Computed values

Formula  Case  Functional  Remark  Activation barrier (from the adsorbed state) [eV]  Transition-state energy (relative to the separated reactants) [eV]  Reverse barrier (from the adsorbed products) [eV]
amorphous SiO2 with 4.1 OH per nm²  etch step (*O)SiF3 + HF(g) → *OH + SiF4(g) (HF breaking the last Si-O back bond, with a neighbouring group of the surface as the proton's relay; once the site has reacted with 2 HF), at a site where one Si atom starts bonded to F at 1.56, F at 1.57, F at 1.57, O at 1.60 Å, 1.45 nm² cell  ωB97M-V//r2SCAN+rVV10  r2SCAN+rVV10 missed its lab check on barriers; a lower path may exist; one patch of a glass that a learned potential made; one site of one small amorphous model; the surface is metastable, as it has a lower form  0.91  0.33  0.79
Si(111), with one H on each top Si atom  etch step (*Si)3SiH + HF(g) + H2O(g) → (*Si)2SiHF + *SiH + H2O(g) (HF breaking the Si-Si back bond, with H2O as the proton's relay), 1.15 nm² cell  r2SCAN+rVV10  this method missed its lab check on barriers  2.01  1.33  1.85